Computed values

When AlTa3O3N4 in Amm2 is calculated with DFT-HSE06, the calculated band gap E_g is 2.54 eV.

When Cu2Ge2HI3 in P3m1 is calculated with HSE06+D3, the calculated band gap E_g is 0.97 eV.

We ran DFT-HSE06 on CdSe2 in Pnnm and found that its calculated band gap E_g is 0.84 eV.

We ran GW (G₀W₀@r2SCAN) on Mg2TeSe in P63/mmc (start: r²SCAN) and found that its calculated band gap E_g is 2.29 eV.

When Ca3HfSi2O9 in P2_1/c is calculated with DFT-HSE06, the calculated band gap E_g is 6.51 eV.

We ran DD-r2SCANH with spin-orbit coupling on ZnAl2SiAs4 in I-42m and found that its calculated band gap E_g is 2.03 eV.

We ran DFT-r2SCAN on HfZrSi2 in Amm2 and found that its calculated band gap E_g is 0.00 eV.

When RhAsTe in P2_13 is calculated with DFT-r2SCAN, the calculated band gap E_g is 0.71 eV.

We ran r2SCAN+U on Cu2MoO4 in C2/c and found that its calculated band gap E_g is 1.46 eV.

We ran DFT-HSE06 on Cu3Au3Ta2Se8 in R3m and found that its calculated band gap E_g is 1.80 eV.

When AgInS2 (AIS) in Fd-3m is calculated with DFT-HSE06, the calculated band gap E_g is 0.88 eV. In the lab, AgInS2 (chalcopyrite, I-42d) shows a band gap of 1.9 eV (direct, at unspecified low temperature, electroreflectance).

We ran G0W0 with spin-orbit coupling on Sr2Ge in Fm-3m and found that its calculated band gap E_g is 0.98 eV.

We ran DFT-HSE06 on Ag2In2Mo9S11 in C2/c and found that its calculated band gap E_g is 1.28 eV.

We ran DFT-HSE06 on DyBiO4 in I4_1/a (remark: 4f levels left out) and found that its calculated band gap E_g is 2.66 eV.

We ran PBE0 on HfP2O7 (hafnium pyrophosphate) in P-1 and found that its calculated band gap E_g is 8.07 eV.

When AgScV2Te4 in P2_1/m is calculated with DFT-HSE06, the calculated band gap E_g is 1.53 eV.